splitting of a free AsOI molecule into neutral AsO and I fragments | PBE0-D3(BJ)//ωB97X-D3(BJ) (remark: not checked against measurements) | bond dissociation energy at 0 K: 2.29 eV
α-cristobalite SiO2(101) with 4.9 Q³ silanols/nm², Br atom (in Br2H2HfN; bonded to Hf; one of 2 alike) of the adsorbed product of the step O-HfBr3* + NH3 → O-HfBr2(NH2)* + HBr (earlier: HfBr4 binds at O-H and loses Br as HBr), θ = 0.61 nm⁻² | HSE06 ΔSCF on r2SCAN+rVV10 geometries (remark: its lab check passed, but had no case like this; the product may have lower forms) | core-level Br 3d5/2 binding energy (from the vacuum level of the adsorbate-free surface, calibrated to one measured line): 75.01 eV
gaseous GaMePh, name: methyl(phenyl)gallium | ωB97M-V//ωB97X-D3(BJ) | root-mean-square radius of the extra electron's orbital in the relaxed anion: 2.1 Å
Si2N2O in the amorphous state, one Kr atom, passing through one cell's bottleneck, a ring of 6 Si, 3 N and 3 O, centre 1.46 Å from the closest atom of the undisturbed matrix, closest approach of Kr to Si 2.24 Å | r2SCAN+rVV10 (remark: a learned potential made the glass; bonds of the glass change) | length of the hop over the barrier: 4.2 Å | largest net move of an atom of the glass in the hop over the barrier: 1.7 Å | barrier of that single hop from its shallower side (at coarser settings): 1.80 eV | barrier of that single hop from its deeper side (at coarser settings): 3.21 eV